| formula | space group | theory | result |
|---|---|---|---|
| rhombohedral ZnIr₄Sc₃ | No. 166 | r2SCAN | states at the Fermi level per eV per atom of its element (Sc 3d) 0.31; states at the Fermi level per eV per atom of its element (Ir 5d) 0.24; states at the Fermi level per eV per atom of its element (Zn 3d) 0.014 |
| hexagonal RhYSb | No. 189 | r2SCAN | states at the Fermi level per eV per atom of its element (Y 4d) 0.40; states at the Fermi level per eV per atom of its element (Rh 4d) 0.59; states at the Fermi level per eV per atom of its element (Sb 5s) 0.080; states at the Fermi level per eV per atom of its element (Sb 5p) 0.31 |
| RbK3(O2)3 | R-3c | r2SCAN | states at the Fermi level per eV per atom of its element (O 2p) 1.45 |
| tetragonal Ga₂FeTi₂ | No. 141 | r2SCAN | states at the Fermi level per eV per atom of its element (Ti 3d) 0.26; states at the Fermi level per eV per atom of its element (Fe 3d) 0.23; states at the Fermi level per eV per atom of its element (Ga 4s) 0.002; states at the Fermi level per eV per atom of its element (Ga 4p) 0.037 |